Computed values

A surface O atom (bonded to 3 Ti, and to In of the adsorbate; level with the adsorbate-free surface's top heavy atom) beside intact adsorbed InMe3 on TiN(111), with a full layer of O in the places of the next N, and H on one O in three (coverage 1.08 per nm²) was studied in r2SCAN ΔSCF on r2SCAN+rVV10 geometries (remark: its lab check passed, but had no case like this; an idealized termination), where its O 1s core-level binding energy relative to EF (calibrated against one experimental peak) equals 530.51 eV.
dissociative electron attachment to gas-phase Co(OAc) giving OAc⁻ and Co was studied in B2GP-PLYP-D3(BJ)//ωB97X-D3(BJ) (remark: not checked against measurements; spin-contaminated; an electronic state is unsure), where its thermochemical threshold at 0 K equals 0.13 eV.
A Cl atom (bonded to C of the surface) of reacted Cl2 (split into CH3Cl (with CH3 from the slab, with no bond to the surface) and Cl (on Si)) on amorphous SiO2 with 4.1 Si-CH3 per nm² (coverage 0.69 per nm²) was studied in r2SCAN ΔSCF on r2SCAN+rVV10 geometries (remark: not checked against measurements; one small patch, and a learned potential made the glass; other products may be lower), where its ΔEB(Cl 2p3/2) relative to Cl-bound Cl in Cl2 gas equals -2.89 eV, its ΔBE_initial(Cl 2p3/2) vs Cl bonded to Cl in gas-phase Cl2 equals -1.93 eV and its final-state effect on the chlorine 2p3/2 core-level shift from chlorine bonded to another Cl atom in an isolated Cl2 molecule equals -0.96 eV.
Ti(NMe2)4 adsorbed on bare β-Ga2O3(010) (associative (non-dissociative) adsorption at 0.73 nm⁻²) was studied in r2SCAN+rVV10 (remark: partly dissociated, with a bond stretched by over 18%; the surface is metastable, as it has a lower form; a bond of the surface opens), where its shortest Ti_ads–O_surf bond distance equals 2.03 Å, its shortest N_ads–Ga_surf bond distance equals 1.88 Å, its largest Ti-N bond length change upon adsorption equals 0.454 Å and its largest C-N bond length change upon adsorption equals 0.046 Å.
Within rev-vdW-DF2, the band of the Si-Si stretch of SiH bonded to two Cl and Si (mixed with the motion of the slab's own bonds; symmetric Si-Cl stretch of Cl bonded to Si; one mode per cell) at the reacting site after the step SiH2Cl2(g) → SiHCl2* + H* (at the two atoms of one dimer (bare Si and bare Si)) on clean Si0.5Ge0.5(001)-2×1 (cell area 2.5 nm²) (remark: not checked against measurements; the product may have lower forms) is found to have an IR band intensity per simulation cell (electric field along the surface normal) of 6.1 km/mol.
the transfer of one hydrogen atom from NH3* to the surface, leaving NH2*, on Ru(0001) initially covered with 1.3 EtCp groups/nm² (surface cell area 1.59 nm²) was studied in optB88-vdW//rev-vdW-DF2 (remark: not checked against measurements), where its reaction energy with each species adsorbed separately equals -0.15 eV.
Within r2SCAN+rVV10, one He atom in amorphous InGaZnO4 (at one cell's bottleneck, in a ring of 3 Ga, 1 Zn and 4 O atoms, centred 1.67 Å from the nearest atom of the undisturbed glass, closest contact He to O 2.05 Å, at the transition state) (remark: a learned potential made the glass) is found to have a Bader charge on He of -0.05 e, a maximum displacement magnitude among the glass matrix atoms of 0.45 Å and a host strain energy of 0.37 eV.
Mo(CO)6 adsorbed on Mo(110) already carrying 4.6 H adatoms per square nanometre (surface cell area 1.75 nm²) was studied in optB88-vdW//rev-vdW-DF2 (remark: the same calculation in rev-vdW-DF2 missed its lab check on clean surfaces), where its Ead (negative = bound) equals -4.42 eV and its weakening of adsorption relative to the clean surface (positive if weaker) equals -0.01 eV.
Within DFT-PBEsol, HfO2 doped with 12.5% W (cation-site basis) in the polar orthorhombic Pca2_1 phase, with 6.25% cation vacancies (cation-site basis) as charge compensation (unstressed, one Hf26W4O64 special quasi-random structure, single-domain, long axis labelled 1, positive 3 along the polarization relative to the fluorite parent phase) (remark: not checked against measurements) is found to have a piezoelectric stress coefficient e33 of -1.68 C/m2, a piezoelectric stress coefficient e31 of -2.85 C/m2, a piezoelectric stress coefficient e32 of -2.08 C/m2, a piezoelectric stress coefficient e15 of -0.59 C/m2 and a piezoelectric stress coefficient e24 of 0.51 C/m2.
Substitutional lanthanum on the gallium site (La_Ga) in GaP (gallium phosphide) (with 1 × 10²⁰ cm⁻³ of charge-neutral defects) was studied in HSE06 (partly with r2SCAN force constants) + T-matrix and Boltzmann transport (remark: the same calculation in r2SCAN missed its lab check; from a small supercell, whose images affect the defect strongly), where its lattice thermal conductivity at 300 K with a boundary scattering length of 20 nm equals 6.21 W/(m K), its lattice thermal conductivity at 300 K with a boundary scattering length of 100 nm equals 12.4 W/(m K) and its lattice thermal conductivity at 300 K with a boundary scattering length of 1000 nm equals 19.3 W/(m K).
Within rev-vdW-DF2, S substituting for one Ir atom at a depth of 4.4 Å in Al/Ir-terminated IrAl(110) is found to have a height of the sulfur atom over the uppermost atoms of the pristine surface of -3.87 Å, an off-site displacement of S of 0.56 Å, a closest sulfur–aluminum contact distance of 2.39 Å, a closest sulfur–iridium contact distance of 2.60 Å, a Bader charge on S of -1.13 e and a greatest distance moved by a host atom of 0.21 Å.
the reaction Rh(PF3)2(g) + e⁻ → Rh(PF3)(g) + PF3⁺(g) + 2e⁻ was studied in B2GP-PLYP-D3(BJ)//ωB97X-D3(BJ) (remark: not checked against measurements), where its thermochemical threshold at 0 K equals 12.87 eV.
Within DD-r2SCAN, a complex of antisite silicon on the nitrogen sublattice and a nitrogen-site vacancy (Si_N–V_N) in β-N4Si3 in P63/m, #176 (N sites with 3 Si ligands, mean bond length 1.74 Å, and 3 Si ligands, mean bond length 1.74 Å, net spin moment 0 μB when the charge is 0 and 1 μB when it is -1, metastable geometry at charge 0) (remark: one charge is never the lowest (negative U)) is found to have a mass-weighted displacement ΔQ between charge states 0 and -1 of 2.08 amu^½ Å and a largest shift in atomic position between the relaxed 0 and -1 charge states of 0.18 Å.
Within ωB97X-D3(BJ), the pre-reaction complex of the gas-phase insertion AlH(CH3)2 + SiH2 → AlH(SiH2CH3)(CH3) (spin singlet) is found to have an Al-C bond length (bond that breaks during the reaction) of 1.95 Å, a Mayer bond order (MBO) of the Al–C bond cleaved during the reaction of 1.09, an aluminum–silicon distance for the bond that the reaction forms of 2.57 Å, an aluminum-silicon bond order from Mayer analysis for the bond that the reaction forms of 0.51, a silicon–carbon distance for the bond that the reaction forms of 3.88 Å and a silicon-carbon bond order from Mayer analysis for the bond that the reaction forms of 0.00.
the gas-phase reaction Ni(MeCp)(allyl) → Ni(MeCp) + allyl was studied in CCSD(T)//PBE0-D3(BJ) (remark: not checked against measurements; a large T1 diagnostic; the program warned about an electronic state), where its bond dissociation enthalpy, ΔH_298 equals 367.8 kJ/mol.
CH2NH adsorbed on NiSi(111) exposing both Ni and Si atoms was studied in r2SCAN+rVV10//rev-vdW-DF2 (remark: the same calculation in rev-vdW-DF2 missed its lab check on binding energies), where its ΔG_ads (harmonic approximation, 200 °C, 10 Pa) equals -1.38 eV, its ΔG_ads (harmonic approximation, 300 °C, 10 Pa) equals -1.10 eV and its ΔG_ads (harmonic approximation, 400 °C, 10 Pa) equals -0.82 eV.
Within DFT-r2SCAN, Al2O3 (aluminum oxide) in R-3c, #167 (corundum prototype, 1D strain along the normal to (0001), transverse lattice vectors frozen) (remark: past the first instability in r2SCAN) is found to have a volumetric strain at a tensile strain of 15% of 15.0 %, a volumetric strain at a tensile strain of 18% of 18.0 % and a volumetric strain at a tensile strain of 21% of 21.0 %.
adsorbed atomic H on Si-terminated NbSi2(10-12) was studied in rev-vdW-DF2, where its smallest bond length between H of the adsorbate and Si of the surface equals 1.62 Å and its smallest bond length between H of the adsorbate and Nb of the surface equals 2.05 Å.
An In atom (neighbours O at 2.11, 2.16, 2.19, 2.20, 2.26 and 2.37 Å; nearest metal Zn at 2.92 Å; 5.16 Å from the defect) at an O vacancy (charge +1; the missing O was bonded to 2 In and 2 Zn; nearest metals Zn at 1.9 Å, In at 2.0 Å, In at 2.1 Å, Zn at 2.3 Å and Zn at 3.1 Å) in a-In-Zn-O (cation ratio In:Zn = 1:1) was studied in DFT-r2SCAN (remark: not checked against measurements; a learned potential made the glass; it may ionize in a larger cell; this method's Ga and In couplings were 30 to 70% too small in two measured radicals; the isotropic part lacks core polarization; this form is never the stable one in HSE06), where its ¹¹⁵In isotropic hyperfine coupling constant equals 98.0 MHz, its ¹¹⁵In A-tensor principal value (smallest by absolute value) equals 96.0 MHz, its ¹¹⁵In A-tensor principal value (middle by absolute value) equals 96.0 MHz and its ¹¹⁵In A-tensor principal value (largest by absolute value) equals 100 MHz.
Within r2SCAN+rVV10, monoclinic (P21/c) Hf0.5Zr0.5O2 with Y on 3.12% of the cation sites and H on 1.56% of the anion sites (stress-free, one quasi-random Zr16Hf15YO63H cell) is found to have an effective CN of Y of 6.9, an average bond length of Y of 2.241 Å, an effective CN of Hf of 6.7, an average bond length of Hf of 2.127 Å, an effective CN of Zr of 6.7 and an average bond length of Zr of 2.140 Å.
Ti on Al's site in zinc-blende AlAs in F-43m (charge +1, no free-carrier scattering, 1e20 defects/cm³) was studied in r2SCAN + T-matrix and Boltzmann transport (remark: this method missed its lab check on dopants that give free carriers; the defect's scattering is probably a little low), where its lattice thermal conductivity at 300 K with a boundary scattering length of 20 nm equals 7.44 W/(m K), its lattice thermal conductivity at 300 K with a boundary scattering length of 100 nm equals 16.3 W/(m K) and its lattice thermal conductivity at 300 K with a boundary scattering length of 1000 nm equals 30.4 W/(m K).
Within ωB97M-V//ωB97X-D3(BJ), the gas-phase dissociative electron attachment e⁻ + SiMe2(OEt) → SiMe2 + OEt⁻ (remark: not checked against measurements) is found to have a thermochemical threshold at 0 K of 2.02 eV.
The reaction [C4H9O3P]H* + RuCp2 → [C4H9O3P]Ru(C5H5)* + CpH (RuCp2 = bis(cyclopentadienyl)ruthenium) at a full inhibitor layer of butylphosphonic acid (bound by BuPO3H2 → PC4H10O3* + ½ H2; 5.4 per nm²), less one molecule per cell, on bare (111) face of copper (10 Pa gas pressure, 1.48 nm² cell) was studied in transition-state theory on r2SCAN+rVV10 (remark: not checked against measurements; the reference layer relaxed to a lower form; with estimated vibrations), where its Arrhenius activation energy of the gaseous product's desorption step, 250 °C equals 1.59 eV, its log10(A_des / s⁻¹) for the gaseous product at 250 °C equals 16.4 and its lg(k_des/s⁻¹) for gaseous product desorption, T = 250 °C equals 1.2.
a single O-for-Mo substitution 1.1 Å under the terminating Si plane of tetragonal MoSi2(112) (optimized geometry has O off its nominal site) was studied in RPBE on rescaled rev-vdW-DF2 geometries (remark: the same calculation in rev-vdW-DF2 missed its lab check on pure metals; metastable, as the impurity lies over 1 eV lower away from the site), where its E_f(O_Mo) referenced to H2O(g) − H2(g) and solid Mo equals 3.22 eV and its segregation energy relative to the equivalent site 5.0 Å below the surface (negative if this site is favored) equals -0.96 eV.